## Sn3ZrS4Se4 (P-3m1)
r2SCAN+D3(BJ) results
mass per unit volume: 5.026 g/cm³
mean nearest-neighbor separation: 2.631 Å
cell length a: 3.744 Å
unit-cell parameter c: 24.26 Å
Zr-site bond length averaged over the 6 nearest neighbours: 2.579 Å

## WMo2NbTe8 (Pm)
PBE+D3(BJ) results
mass per unit volume: 8.502 g/cm³
mean nearest-neighbor separation: 2.738 Å
cell length a: 6.391 Å
b-axis lattice constant: 3.482 Å
unit-cell parameter c: 13.11 Å
β (conventional cell): 94.31 degrees